Computed values

| Crystal | Space group | Case | Method | Result |
|---|---|---|---|---|
| ordered YSc0.5Al0.5N2 | P2/m | neutral aluminum-on-yttrium antisite (site 1 of 2), 32 atoms/cell | RPBE | calculated maximum gap around the Fermi energy 0.596 eV; calculated gap between the highest occupied and lowest unoccupied levels 0.596 eV |
| NaRbHI | P4mm | tellurium incorporated on the iodine sublattice, 25% Te-doped | hybrid DFT (HSE06) | calculated maximum gap around the Fermi energy 3.366 eV; calculated gap between the highest occupied and lowest unoccupied levels 0.000 eV; net spin magnetic moment per cell 1 μB; largest on-site spin moment 0.451 μB |
| PtPdSe2S2 | P-1 | neutral Pt-on-Se antisite (next to 2 Pd and 1 Se), 24-atom cell | HSE06@PBE | calculated maximum gap around the Fermi energy 0.941 eV; calculated gap between the highest occupied and lowest unoccupied levels 0.941 eV |
| In2AlSc3N6 | P31m | neutral aluminum-on-indium antisite, 36 atoms/cell | hybrid DFT (HSE06) | calculated maximum gap around the Fermi energy 2.790 eV; calculated gap between the highest occupied and lowest unoccupied levels 2.790 eV |